DFT results

According to r²SCAN, Pd$_{3}$Pt$_{2}$Au$_{2}$ intermetallic (P$\bar{1}$) has a magnetic polarization J of 0.11 T and a degree of spin polarisation at the Fermi energy of -33 %.
According to HSE06, Bi2PtIrO8 (P2/m) has a maximum absolute site-projected moment within Ir spheres of 0.72 μB and a maximum absolute site-projected moment within O spheres of 0.11 μB.
At the r²SCAN level, Ag$_{8}$Ga$_{2}$Sn intermetallic (Imm2) shows an ε$_{2}$ at 0.5 eV excluding the intraband (Drude) term of 135, an ε$_{2}$ at 0.75 eV excluding the intraband (Drude) term of 61, an ε$_{2}$ at 1 eV excluding the intraband (Drude) term of 41, an ε$_{2}$ at 1.25 eV excluding the intraband (Drude) term of 23, an ε$_{2}$ at 1.5 eV excluding the intraband (Drude) term of 15 and an ε$_{2}$ at 2 eV excluding the intraband (Drude) term of 9.7.
At the r²SCAN level, the calcium iridium germanide CaIrGe (Pnma) shows a PDOS(E$_{F}$) of calcium 3d orbitals per eV per atom of Ca of 0.33, a PDOS(E$_{F}$) of iridium 5d orbitals per eV per atom of Ir of 0.51, a PDOS(E$_{F}$) of germanium 4s orbitals per eV per atom of Ge of 0.036 and a PDOS(E$_{F}$) of germanium 4p orbitals per eV per atom of Ge of 0.42.